At the r2SCAN+rVV10 level, CsZnInAs₂ (space group C2/m) shows a distance between the nearest zinc and arsenic atoms of 2.53 Å, a distance between the nearest indium and arsenic atoms of 2.64 Å and a distance between the nearest cesium and arsenic atoms of 3.65 Å.
At the DFT-r2SCAN level, Sr₂Pd₄ZnSn₃ (space group P-4m2) shows an energy width ΔE of the hyperbolic window of 0.00 eV and an average interband ε₂ between 800 and 2500 nm of 35.
According to DFT-r2SCAN, Y2Pt5Ga4 (space group Fmmm) has a DOS(EF) (with SOC) of 0.41 per eV per atom.
According to DFT-r2SCAN, YCuSnSe₂S (space group Cmcm) has a selenium 4p occupation number per atom of 4.7, a VBM-referenced center of mass of the occupied Se 4p partial DOS of -2.75 eV, a sulfur 3p occupation number per atom of 4.8 and a VBM-referenced center of mass of the occupied S 3p partial DOS of -3.41 eV.
According to r2SCAN+rVV10, C₁₆H₁₀ClN₃O₂Zn (space group P2₁/m) has a me*[010] of 1.8 m0, a me* (2° from [10−1]) of 2.0 m0 and a me* (18° from [101]) of 5.1 m0.
At the r2SCAN+U level, RbCr₂SnO₈ (space group C2/m) shows a distance between the nearest chromium and oxygen atoms of 1.60 Å, a distance between the nearest tin and oxygen atoms of 2.04 Å and a distance between the nearest rubidium and oxygen atoms of 2.95 Å.
At the DFT-r2SCAN level, Mg₃In₁₂Bi (space group P4/mmm) shows a reflectance at 450 nm of 88 %, a reflectance at 550 nm of 89 %, a reflectance at 633 nm of 89 % and a reflectance at 650 nm of 89 %.
At the r2SCAN+rVV10 level, C₉H₂₁Bi (space group Pc) shows a C46 of -0.6 GPa.
According to DFT-r2SCAN, EuPdSb (space group Pnma) (remark: metallic, and in good metals electrons carry most of the heat) has a Pugh's ratio B/G of 2.07, a longitudinal speed of sound of 3.75 km/s, a vt of 2.03 km/s, an average speed of sound of 2.27 km/s, a Debye temperature of 235 K and a minimum lattice contribution to the thermal conductivity of 0.53 W/m·K.
According to r2SCAN+rVV10, Ag2SnAsTe4 (space group P2/m) (remark: metallic, and in good metals electrons carry most of the heat) has a Pugh's ratio B/G of 2.29, a longitudinal speed of sound of 3.66 km/s, a vt of 1.92 km/s, an average speed of sound of 2.15 km/s, a Debye temperature of 216 K and a minimum lattice contribution to the thermal conductivity of 0.47 W/m·K.
At the DFT-r2SCAN level, Zr₄PdC₂ (space group Cmcm) shows an average interband ε₂ between 800 and 2500 nm of 34.
According to DFT-r2SCAN, Li₆Fe₂O₇ (space group P-1) has a mean-field ordering temperature of 601 K, a TCW of -581 K, a magnon bandwidth of 80 meV, a largest spin-wave velocity of 32 km/s and a minimum magnon velocity v_min of 7.0 km/s.